Calculated properties

Compound, Case, Theory, Remark, Oxygen K-edge photoabsorption onset (defined by σ reaching 0.25 Mb) [eV], Centroid energy of the O K-edge absorption spectrum between 528 and 548 eV [eV], O K-edge NEXAFS peak position (1st of 3) [eV], O K-edge absorption peak energy (2nd of 3 peaks) [eV], O K-edge absorption peak energy (3rd of 3 peaks) [eV]
amorphous InGaZnO4 (cooled at 3 K/ps), "O atom (neighbours Zn at 1.87 Å (which has 4 O), Zn at 1.93 Å (4 O), In at 2.07 Å (5 O)), defect-free, quenched sample 1, 1 eV broadening, energy scale calibrated to ZnO's measured peak", r²SCAN with half a core hole, such values missed their lab check; a learned potential made the glass, 531.40, 538.83, 533.0, 536.9, 538.8